Calculated properties

compound; space group; functional; result; expt.
Mn2NiBi2; P63mc; r²SCAN; "density ρ 9.23 g/cm³; energy relative to competing phases 49 meV per atom; cohesive energy Ec 3.22 eV/atom; electronic DOS g(EF) 0.27 per eV per atom"; -
MgGa2O(BO3)2; R32; r²SCAN; "density ρ 3.33 g/cm³; energy relative to competing phases 63 meV per atom; cohesive energy Ec 5.72 eV/atom"; -
hafnium molybdenum arsenide HfMoAs; No. 62; r²SCAN; "density ρ 11.41 g/cm³; energy relative to competing phases 136 meV per atom; cohesive energy Ec 5.59 eV/atom; electronic DOS g(EF) 0.75 per eV per atom"; -
scandium vanadium iridium boride ScVIr₅B₃; No. 65; GGA-PBE; "density ρ 14.03 g/cm³; energy relative to competing phases 91 meV per atom; cohesive energy Ec 7.02 eV/atom; electronic DOS g(EF) 0.56 per eV per atom"; -
CaNiIr intermetallic; No. 74; r²SCAN; "density ρ 9.85 g/cm³; energy relative to competing phases -62 meV per atom; cohesive energy Ec 5.02 eV/atom; electronic DOS g(EF) 0.65 per eV per atom"; -
magnesium gallium zirconium nitride MgGa₂ZrN₄; No. 164; r2SCAN+rVV10; "density ρ 5.59 g/cm³; energy relative to competing phases 154 meV per atom; cohesive energy Ec 5.17 eV/atom"; -
sodium copper manganese telluride NaCuMnTe₂; No. 156; r²SCAN; "density ρ 5.18 g/cm³; cohesive energy Ec 3.16 eV/atom"; -
Chevrel-phase Mo₃Te₄; -; r²SCAN; "density ρ 7.17 g/cm³; energy relative to competing phases -42 meV per atom; cohesive energy Ec 4.01 eV/atom; electronic DOS g(EF) 0.31 per eV per atom"; -
ZnInGaS4; P3m1; r2SCAN+rVV10; "density ρ 4.16 g/cm³; energy relative to competing phases 105 meV per atom; cohesive energy Ec 3.57 eV/atom"; -
Na4CuMn5O10; C2/m; r²SCAN; "density ρ 4.51 g/cm³; energy relative to competing phases 50 meV per atom; cohesive energy Ec 4.55 eV/atom"; -
barium silver antimonide BaAgSb; No. 187; r²SCAN; "density ρ 6.36 g/cm³; energy relative to competing phases 10 meV per atom; cohesive energy Ec 3.41 eV/atom"; -
lithium iron oxide LiFeO₂; No. 180; r2SCAN+U; density ρ 2.87 g/cm³; LiFeO2 (cubic, Fm-3m): density 4.368 g/cm³ (single crystal)
ordered In₀.₅Ga₀.₅S; No. 140; r2SCAN+rVV10; "density ρ 4.52 g/cm³; cohesive energy Ec 3.61 eV/atom"; -
potassium nickel phosphide KNi₂P₂; No. 12; r²SCAN; "density ρ 3.84 g/cm³; energy relative to competing phases -48 meV per atom; cohesive energy Ec 3.98 eV/atom; electronic DOS g(EF) 0.28 per eV per atom"; -
YScSe3; P63/mmc; r2SCAN+rVV10; "density ρ 4.45 g/cm³; energy relative to competing phases 152 meV per atom; cohesive energy Ec 5.27 eV/atom"; -
potassium copper cobalt oxide K₃CuCoO₄; No. 2; r²SCAN; "density ρ 2.96 g/cm³; energy relative to competing phases 69 meV per atom; cohesive energy Ec 3.80 eV/atom"; -